When bis(acetylacetonato)dioxomolybdenum adsorbed on a full inhibitor layer of aniline (bound by aniline → C6H6N* + ½ H2; 4.5 per nm²), less one molecule per cell, on bare TiN(100) (1.78 nm² cell, gas at 10 Pa) is calculated with transition-state theory on r2SCAN+rVV10 (remark: not checked against measurements; it binds more strongly between the inhibitors; its electronic state is in doubt; rates may be too high at low temperature; with estimated vibrations), the log10 of the fractional coverage of physisorbed or chemisorbed intact molecules in equilibrium with the gas at 250 °C, not counting reactions is -6.7.

When WOCl4 adsorbed on a full inhibitor layer of aniline (bound by aniline → C6H6N* + ½ H2; 2.7 per nm²), less one molecule per cell, on clean (110) surface of tungsten (1.48 nm² supercell, gas pressure 10 Pa) is calculated with transition-state theory on rev-vdW-DF2//r2SCAN+rVV10 (remark: not checked against measurements; with estimated vibrations), the log10 of the fractional coverage of physisorbed or chemisorbed intact molecules in equilibrium with the gas at 400 °C, not counting reactions is 0.0.

When the reaction [C6H5N]* + Hf(NMe2)4 → NMe2* + [C6H5N]Hf(NMe2)3 (Hf(NMe2)4 = tetrakis(dimethylamido)hafnium) at a full inhibitor layer of aniline (bound by aniline → C6H6N* + ½ H2; 4.0 per nm²), less one molecule per cell, on Ru(0001) with a (2×2) overlayer of 0.25 ML O in hcp hollow sites (1.76 nm² periodic slab model) is calculated with rev-vdW-DF2//r2SCAN+rVV10 (remark: not checked against measurements; what leaves is a radical), the reaction energy including product desorption, relative to the separated reactants is 1.85 eV.

When the reaction O-H* + Hf(NEtMe)4 → O-Hf(NEtMe)3* + HNEtMe (Hf(NEtMe)4 = tetrakis(ethylmethylamido)hafnium) on a-HfO$_2$ with a surface OH coverage of 6.7 per nm² (1.19 nm² periodic slab model) is calculated with HSE06-D3(BJ)//r2SCAN+rVV10 (remark: r2SCAN+rVV10 missed its lab check on barriers; one patch of a glass that a learned potential made), the E$_{TS}$ relative to the separated reactants is -2.19 eV.

We ran r2SCAN+rVV10 on the reaction Mo(PhEt)(PhEt·H)* + H2 → MoH(PhEt)* + PhEt·H2 on β-Si3N4(0001) with 6.0 OH and 6.0 NH per nm², carrying the product of O-H* + Mo(PhEt)2 → O-Mo(PhEt)(PhEt·H)* (1.50 nm² periodic slab model) (remark: the reference surface relaxed to a lower form; the slab has a lower form; the surface rearranged as it relaxed) and found that its Bader charge of the reacting Mo atom at the transition state is 1.53 e and its Bader charge of the reacting C atom at the transition state is -0.11 e.

When the reaction MoCl5 → MoCl4* + Cl* at a full inhibitor layer of butanethiol (bound by BuSH → C4H9S* + ½ H2; 5.9 per nm²), less one molecule per cell, on bare Cu(100) (1.01 nm² cell) is calculated with rev-vdW-DF2//r2SCAN+rVV10 (remark: not checked against measurements; includes a rearrangement of the surface; the inhibitors move aside, over an unknown barrier; the reference layer relaxed to a lower form), the ΔE, separated reactants → adsorbed products is -1.72 eV.

We ran rev-vdW-DF2//r2SCAN+rVV10 on the reaction Ru(tmm)(CO)3 → Ru(tmm)(CO)2* + CO (Ru(tmm)(CO)3 = tricarbonyl(trimethylenemethane)ruthenium) at a full inhibitor layer of (tert-butyl)(dimethylamino)dimethylsilane (bound by SiMe2(tBu)(NMe2) + H* → SiC6H15* + C2H7N; 0.7 per nm²) on SiOCH model surface of methylated a-SiO$_2$ (2.8 Si-CH$_3$/nm², 1.4 OH/nm²) (1.45 nm² periodic slab model) (remark: not checked against measurements; a spectator ligand has slipped on or left its metal; from a constrained structure, not a true saddle; one patch of a glass that a learned potential made; the constraint may raise the top; the slab may have a lower form; the true top may be higher) and found that its E$_{TS}$ relative to the separated reactants is 1.98 eV, its energy barrier with respect to the adsorbed state is 2.49 eV and its change in transition-state energy on inhibition, inhibited minus uninhibited, most favourable site on each surface is 0.77 eV.

When tris(tert-butoxy)(hydroxy)silane adsorbed on a full inhibitor layer of (dimethylamino)trimethylsilane (bound by SiMe3(NMe2) → SiC5H14N* + ½ H2; 2.0 per nm²), less one molecule per cell, on clean (110) surface of molybdenum (1.54 nm² periodic slab model) is calculated with optB88-vdW//r2SCAN+rVV10 (remark: not checked against measurements), the adsorption energy of the intact molecule, negative when bound is -1.44 eV.

When Mo(CO)6 adsorbed on rutile SnO$_2$(110) with 4.7 nm⁻² terminal OH and 4.7 nm⁻² bridging OH (1.29 nm² supercell, gas pressure 10 Pa) is calculated with transition-state theory on HSE06-D3(BJ)//r2SCAN+rVV10 (remark: not checked against measurements; sensitive to the slab's thickness), the log10 of the fractional coverage of physisorbed or chemisorbed intact molecules in equilibrium with the gas at 250 °C, not counting reactions is -8.6.

When tetrakis(dimethylamido)hafnium adsorbed on bare β-Mo2N(001) (1.44 nm² supercell, gas pressure 10 Pa) is calculated with transition-state theory on rev-vdW-DF2//r2SCAN+rVV10 (remark: not checked against measurements; its electronic state is in doubt; r2SCAN+rVV10's magnetism here may be an artefact; the slab has a lower form), the log10 of the fractional coverage of physisorbed or chemisorbed intact molecules in equilibrium with the gas at 250 °C, not counting reactions is 0.0.

We ran r2SCAN+rVV10 on the reaction butanal → C4H7O* + H* (by C-H scission, on the surface's metal atoms) on bare TaN(100) (cubic, distorted) (1.54 nm² periodic slab model) (remark: this method missed its lab check on barriers; a lower path may exist; a structure isn't fully relaxed; the ideal slab's distortion is peculiar to this cell) and found that its E$_{TS}$ relative to the separated reactants is -1.52 eV.

We ran HSE06-D3(BJ)//r2SCAN+rVV10 on the reaction MoOF3* + H2 → MoHOF2* + HF on hydroxylated monoclinic ZrO2(-111), with 4.5 bridging OH per nm², carrying the product of O-H* + MoOF4 → O-MoOF3* + HF (1.33 nm² cell) (remark: not checked against measurements) and found that its ΔE, separated reactants → adsorbed products is 0.80 eV, its reaction energy including product desorption, relative to the separated reactants is 1.24 eV and its desorption energy of the gaseous by-product is 0.44 eV.

We ran transition-state theory on r2SCAN+rVV10 on the reaction Mo(PhEt)* + H2 → MoH(PhEt)* + H* (with that H on an atom that held the fragment) on amorphous WO3 with 4.1 OH per nm² (a model of tungsten's native oxide), carrying the product of Mo(PhEt)2 → Mo(PhEt)* + PhEt (1.46 nm² supercell, gas pressure 10 Pa) (remark: not checked against measurements; a higher saddle may lie on the way; a lower path may exist; a spin crossing wasn't calculated; one patch of a glass that a learned potential made; the path runs on past a lower product; the precursor's own reaction is doubtful; the product can fall back, so it assumes a further step that takes 1 s; with estimated vibrations) and found that its log10(net TOF / s⁻¹) at 150 °C, without competing reactions is -13.6, its log10(net TOF / s⁻¹) at 250 °C, without competing reactions is -12.9, its log10(net TOF / s⁻¹) at 350 °C, without competing reactions is -12.4 and its log10(net TOF / s⁻¹) at 450 °C, without competing reactions is -12.0.

When the reaction Mo(CO)6 → Mo(CO)5* + CO on GaN(0001) surface terminated by OH on three quarters of the top Ga and by H$_2$O on the remaining quarter (1.05 nm² supercell, gas pressure 10 Pa) is calculated with transition-state theory on r2SCAN+rVV10 (remark: this method missed its lab check on sticking probabilities; the polar slab has an unscreened field; the slab has a lower form), the log10(net TOF / s⁻¹) at 150 °C, without competing reactions is -11.8, the log10(net TOF / s⁻¹) at 250 °C, without competing reactions is -9.6, the log10(net TOF / s⁻¹) at 350 °C, without competing reactions is -8.0 and the log10(net TOF / s⁻¹) at 450 °C, without competing reactions is -6.9.

When the reaction Si-H* + MoOCl4 → Si-MoOCl3* + HCl on silicon (100)-(2×1) surface in which every dimer carries one NH$_2$ group and one hydrogen atom (NH$_2$ always on the same side of the row) (1.18 nm² periodic slab model) is calculated with r2SCAN+rVV10, the Mo–Si separation at the saddle point for the bond that forms is 2.73 angstrom, the d$_{TS}$(Si–H) of the bond cleaved in the reaction is 1.83 angstrom, the d$_{TS}$(Mo–Cl) of the bond cleaved in the reaction is 2.95 angstrom and the TS imaginary frequency (lower bound) is 545 cm-1.